Calculated properties

4H-SiC cell with 4 extra C, 1 missing Si and net charge −2 (structure no. 948391) by PBEsol → energy relative to the starting structure -5.57 eV
Si: the Si(001) surface with 1 B and 2 Ga added, structure 4a79f5 by PBEsol → energy relative to the starting structure -0.03 eV
SiO2: α-quartz with 2 H added, in charge state +2, structure 729020 by PBEsol → energy relative to the starting structure -0.19 eV
Al2O3: α-Al2O3 with 1 Ga and 1 O added, and 1 Al removed, structure 11329f by PBEsol → energy relative to the starting structure 0.10 eV
HfO2: polar orthorhombic HfO2 with 2 Si and 2 H added, and 2 Hf removed, structure 1960ed by PBEsol → energy relative to the starting structure -2.23 eV
InAs: the InAs(110) surface with 1 O and 2 S added, structure 2c2626 by r2SCAN → energy relative to the starting structure -3.34 eV
ZrO2: monoclinic ZrO2 with 1 C added and 3 O removed, in charge state −1, structure f14154 by PBEsol → energy relative to the starting structure -0.70 eV
GaSb: GaSb with 2 Si added, and 1 Ga and 2 Sb removed, in charge state −2, structure d1a7f8 by r2SCAN → energy relative to the starting structure -0.25 eV
Ge: the Ge(001) surface with 1 O, 2 P and 2 H added, structure 0859b0 by PBEsol → energy relative to the starting structure -1.18 eV
AlN: AlN with 3 H added, in charge state +1, structure a70455 by r2SCAN → energy relative to the starting structure -0.18 eV